Simulation summary

reaction Ir(EtCp)(chd)* → Ir(EtCp)* + chd* on Ir(111) precovered with 5.6 CO per nm², 1.61 nm² cell, chd: 1,3-cyclohexadiene | r2SCAN+rVV10//rev-vdW-DF2 (remark: the same calculation in rev-vdW-DF2 missed its lab check on clean surfaces' barriers; the barrier may be too high, as the path starts above the reactants' lowest state; the clean surface's value is doubtful; DFT didn't follow the whole path) | transition-state energy relative to that on the clean surface, both referenced to the gas phase 0.89 eV
Ru(CH2CHCHCH2)(CO)3(a) → Ru(CO)3(a) + CH2CHCHCH2(a) on Ru(0001) precovered with 7.5 × 10¹⁴ CO/cm², 1.59 nm² cell | rev-vdW-DF2 (remark: this method missed its lab check on clean surfaces' barriers; the saddle has no imaginary mode on a rigid slab; it binds differently on the clean surface) | transition-state energy relative to that on the clean surface, both referenced to the gas phase 2.18 eV
the reaction Mo(CH2CHCH2)Cp(CO)2* + O* → MoCp(CO)2* + CH2CH(CH2)O* on Mo(110) precovered with 4.6 O per nm², 1.75 nm² cell | optB88-vdW//rev-vdW-DF2 (remark: the same calculation in rev-vdW-DF2 missed its lab check on clean surfaces' barriers; only an estimate, as no saddle converged; the clean surface's cell may differ in width; the clean surface's value is doubtful) | transition-state energy relative to that on the clean surface, both referenced to the gas phase 1.04 eV